{"compound": "CrW5B8", "space_group": "C2", "method": "MACE-MPA-0 (machine-learned potential)", "bulk modulus K [GPa]": 344}
{"compound": "MgLaSn", "space_group": "P4/nmm", "method": "HISS", "calculated band gap Eg [eV]": 0.0}
{"compound": "scandium orthotantalate (ScTaO4)", "space_group": "P2/m", "system": "atomically thin sheet, 3L", "method": "HISS+SOC", "freestanding-film absorptance A(589 nm) [%]": 0.000, "freestanding-film absorptance A(193 nm) [%]": 3.273}
{"compound": "Mg2CrMn3S8", "space_group": "R-3m", "system": "neutral S vacancy defect (next to 1 Cr, 1 Mg and 2 Mn), supercell of 28 atoms", "method": "PBEsol+DMFT", "largest persistent d-electron local moment in the paramagnet [Bohr magnetons]": 3.958, "largest instantaneous d-electron local moment [Bohr magnetons]": 4.072}
{"compound": "CdIn2SiAs4", "space_group": "I-42m", "system": "neutral Cd-on-In antisite defect, supercell of 32 atoms", "method": "r²SCAN", "calculated largest energy gap near the Fermi level [eV]": 0.626, "calculated highest occupied to lowest unoccupied eigenvalue gap [eV]": 0.000}
{"compound": "V-phase Sc2AlSi2(100) surface", "system": "13.1 Å slab", "method": "TM", "D(E) averaged from about 0.2 eV below to about 0.2 eV above EF [states/eV per atom]": 0.456}
{"compound": "Ta2TiO6(001) surface", "space_group": "P42/mnm", "system": "17.8 Å slab", "method": "HSE06", "remark": "doubtful: it includes the strain energy of another functional's geometry", "E_surf [J/m2]": 1.4}
{"compound": "FeCoHfSi2", "space_group": "I-4m2", "system": "(100) surface, 7.5 Å film", "method": "PBEsol", "E_surf [J/m2]": 2.9}
{"compound": "3R-AgNiO2", "space_group": "R-3m", "method": "PBEsol", "remark": "doubtful: it relaxed to a cell whose proportions differ from the given one's by over 8%", "total magnetic moment per atom [Bohr magnetons per atom]": 0.2}
{"compound": "HfZr2Rh3", "space_group": "Immm", "method": "r²SCAN+SOC", "D(E) averaged from about 0.2 eV below to about 0.2 eV above EF [states/eV per atom]": 0.430}
{"compound": "Pd3Au2In3", "space_group": "P63/mcm", "system": "Ag atom occupying an Au lattice site, substitution level 1/8", "method": "r²SCAN", "cell parameter a [Å]": 7.964, "c lattice constant [Å]": 5.483, "⟨d⟩ from the doped site to its 8 NNs [Å]": 2.842, "relative variation of the volume per atom [%]": -0.099}
{"compound": "SrRuOsO6", "space_group": "P312", "system": "S atom occupying an O lattice site, doped with 16.7% sulfur", "method": "PBEsol", "net spin magnetisation per cell [Bohr magnetons]": 0.000, "maximum atom-resolved spin moment [Bohr magnetons]": 0.560}